Calculated properties

SevenNet-l3i5 (machine-learned potential) run on ScGe in No. 62 finished: volume = 19.3 Å³/atom
N12 run on In₃BN₃P in No. 156, -2% biaxial strain in the (11-20) plane (remark: without LO-TO splitting) finished: top optical phonon = 979 cm-1
MACE-MPA-0 (machine-learned potential) run on AgRb₂Sb in No. 63 finished: bulk modulus = 16 GPa
PET-OMAD-S (machine-learned potential) run on Sn₂RbCsO₃ in No. 166, -0.8% biaxial strain in the (10-10) plane finished: lowest optical phonon at the zone centre (negative if imaginary) = 49.97 cm⁻¹
DFT-PBEsol run on Zn₂Ca₃Na in No. 99 finished: density = 2.659 g/cm³, mean distance to the nearest neighbour = 3.112 Å, lattice constant a = 3.656 Å, lattice constant c = 12.80 Å, mean distance from the Na site to its 13 nearest neighbours = 3.548 Å
DFT-PBEsol run on Ge₂Sn₄SiC in No. 38, +0.8% uniaxial strain along [100] (remark: without LO-TO splitting) finished: top optical phonon = 494 cm-1
HSE03 run on InCuAuZr in No. 216 (remark: without LO-TO splitting) finished: top optical phonon = 160 cm-1
DFT-r2SCAN run on AgGa2BiSe2 in I-4m2 finished: volume = 27.4 Å³/atom
DFT-r2SCAN run on AlLaSeS in No. 6, -1.6% biaxial strain in the (001) plane finished: volume = 23.5 Å³/atom
PET-OMat-S (machine-learned potential) run on PbTi₃B in No. 221 finished: lowest optical phonon at the zone centre (negative if imaginary) = 134.5 cm⁻¹
MACE-MPA-0 (machine-learned potential) run on IrCd2 in Fm-3m finished: lowest optical phonon at the zone centre (negative if imaginary) = 119.6 cm⁻¹
DFT-PBEsol run on Cu₂AlNi in No. 119 finished: lowest optical phonon at the zone centre (negative if imaginary) = 170.0 cm⁻¹, resistivity from phonons at 300 K (in the basal plane) = 6.765 μΩ cm, resistivity from phonons at 300 K (along c) = 4.421 μΩ cm, electron-phonon coupling constant λ = 0.229, electrons' mean free path at 300 K = 14.90 nm
vdW-DF2 run on Ga₃BNAs₃ in No. 38 finished: volume = 19.4 Å³/atom
r²SCAN+SOC run on Ga₄InAs₂P₃ in No. 160 finished: volume = 22.3 Å³/atom
DFT-PBEsol run on In₂Ba₂O₅ in No. 46, +2.4% uniaxial strain along [100], other dimensions held (remark: doubtful) finished: static permittivity = 17.4
DFT-r2SCAN run on GeSi₅ in No. 44, +2% uniaxial strain along [001] finished: volume = 20.7 Å³/atom